Formula; Space group; Case; Functional; Calculated VBM–CBM gap [eV]; experiment
ordered Ge0.25Si0.75; P-4m2; biaxially strained by -1.5% in the (001) plane; HSE06; 0.79; -
CaF2; Fm-3m; +2.25% [110]/[001] shear strain; DD-r2SCANH; 12.77; unstrained CaF2 (Fm-3m): band gap = 12.0 eV (approximate value)
MgCd3SeTe3; P3m1; uniaxial strain ∥ [11-20]: +1.5%; PBEsol+D3(BJ); 0.56; -
TlVF6; R-3m; using the TlTaF6 cell parameters; HSE06; 4.23; -